Q: What does rev-vdW-DF2 give for SiH₃Cl* on Si-terminated IrSi(011) (b < a < c) at a preadsorbed Si coverage of 7.6 nm⁻² (A = 1.57 nm²) (remark: this method missed its lab check on clean surfaces)?
A: The surface binding energy of the adsorbate, E_b (negative if bound) is -0.40 eV.

Task: estimate the r2SCAN+rVV10 result for α-cristobalite SiO₂(101) with 4.9 F per nm² and adsorbed Si₂Cl₆ (not dissociated, surface concentration 0.61E14 cm-2).
Answer: shortest nonbonded distance from Si of the adsorbed species to F of the substrate surface 3.24 Å, largest Δr(Si–Si) upon adsorption 0.031 Å and maximum change in Si–Cl bond length upon adsorption 0.012 Å

Task: estimate the DFT (r2SCAN) result for the recoil ejection of SiF from the surface of Cl-terminated Si(111) (initially one Cl per surface Si) with 2.6 Cl atoms per nm² replaced by F (outward momentum normal to the surface imparted to the entire SiF moiety, attached via 3 Si–Si bonds with its Si lying 2.06 Å beneath the topmost atom, 1.15 nm² simulation cell, 0 K) (remark: this method missed its lab check on differences between elements' cohesive energies).
Answer: energy to remove a neutral SiF fragment to infinity without any relaxation 6.18 eV

Q: What does PBEsol on r2SCAN geometries give for Hf solute in tungsten monocarbide (WC) (P-6m2, No. 187) (rich limits from the elemental reference phases or the onset of spontaneous vacancy formation, neglecting secondary compound phases) (remark: the same calculation in r2SCAN missed its lab check; may not be converged with the cell's size; this route is in doubt)?
A: The activation energy for W-vacancy-mediated diffusion at equilibrium under W-rich conditions, referenced to the most stable site is 10.20 eV and the equilibrium activation energy for diffusion by the W vacancy mechanism, relative to its most stable site (C-rich limit) is 9.71 eV.

Task: estimate the hybrid DFT (HSE06) result for C on Si's site next to Ti on Si's site in 4H-SiC (P63mc) (in its lowest form at each charge) (remark: not checked against measurements).
Answer: lowest principal elastic dipole moment at charge 0 (positive sign: defect expands the lattice) -11.5 eV, intermediate eigenvalue of the elastic dipole tensor in charge state 0 (positive for lattice expansion) -7.9 eV and P_1 in the 0 charge state (elastic dipole principal values ordered P_1 ≥ P_2 ≥ P_3, positive for dilatation of the crystal) -2.8 eV

Q: What does DD-RSH-CAM give for In at the Ge position (InGe) in ordered GeSe₀.₂₅S₀.₇₅ (P-1, No. 2) (ordered compound, not a random alloy, Wyckoff site 2i, 3 × S at d_avg = 2.44 Å) (remark: this method missed its lab check)?
A: The upper limit of the stable charge-state range is 1 e and the lowest stable net charge is -1 e.

Task: estimate the r2SCAN+rVV10 result for an O atom (bonded to S, and to Si and Ti of the surface) of intact adsorbed SO2 on bare, unpassivated (001) surface of the C54 polymorph of TiSi₂ (surface coverage 0.64 nm⁻²) (remark: the thin slab distorts; the surface is metastable, as it has a lower form; at best metastable, as a reacted form is lower).
Answer: r(O-S) 1.65 Å, O–Si bond length to the surface 1.88 Å, O–Ti bond length to the surface 2.33 Å and height along the surface normal, measured from the adsorbate-free slab's topmost heavy atom 1.5 Å

Task: estimate the DD-RSH-CAM result for Pd at the Ga position (PdGa) in ordered Ga₀.₂₅Al₀.₇₅P (P-43m, No. 215) (ordered alloy).
Answer: upper limit of the stable charge-state range 1 e and lowest stable net charge -2 e

Q: What does r2SCAN+rVV10 on r2SCAN geometries give for the recoil ejection of H from the surface of Si0.5Ge0.5(100)-(2×1), with one H on each dimer atom, then modified (added HF: 3.3 per nm²) (kick along the outward normal to the H atom, which has 1 H-Ge bond to the surface and lies 1.79 Å below the highest atom, 1.22 nm² cell at 0 K) (remark: not checked against measurements)?
A: The single-point removal energy of neutral H with no geometry optimization is 3.21 eV.

Task: estimate the PBEsol ΔSCF on r2SCAN+rVV10 geometries result for a C atom (in C7H9; bonded to H and 2 C, and to Ru of the surface; C-C 1.46 Å, C-surface Ru 2.15 Å) of the adsorbed product of the step Ru(EtCp)2 → Ru(EtCp)* + EtCp* on Ru(0001) with a quarter monolayer of atomic oxygen adsorbed at hcp hollows in a (2×2) arrangement (surface coverage 0.99 nm⁻²) (remark: not checked against measurements; the product may have lower forms).
Answer: core-level C 1s binding-energy shift (relative to C bonded to H, 2 C and Ru in gaseous Ru(EtCp)2, the lower in binding energy of 2 such, after adding the adsorbate-free surface's work function) -0.79 eV

Q: What does hybrid DFT (HSE06) give for the Hf-vacancy pair (HfAl–VAl) in θ-aluminum(III) oxide (C2/m, No. 12) (charge 0, spin 1, on the Al site with 4 O at a mean 1.77 Å and the Al site with 4 O at a mean 1.77 Å, about Cs symmetry, nucleus: Al with 4 O at 1.74 to 1.79 Å, 1.79 Å from the atom with the most spin, mean of 2 alike) (remark: the ground state is unsure; the isotropic part lacks core polarization)?
A: The smallest-magnitude principal value of the ²⁷Al hyperfine tensor is -12.5 MHz, the ²⁷Al principal hyperfine constant A_ii (middle in magnitude) is -14.0 MHz and the largest-magnitude principal value of the ²⁷Al hyperfine tensor is -14.4 MHz.

Task: estimate the hybrid DFT (HSE06) result for Cu on Ga's site next to Si on Ga's site in zinc-blende GaAs (F-43m) (in its lowest form at each charge).
Answer: lowest principal elastic dipole moment at charge 0 (positive sign: defect expands the lattice) -7.9 eV, intermediate eigenvalue of the elastic dipole tensor in charge state 0 (positive for lattice expansion) -2.3 eV and P_1 in the 0 charge state (elastic dipole principal values ordered P_1 ≥ P_2 ≥ P_3, positive for dilatation of the crystal) -1.3 eV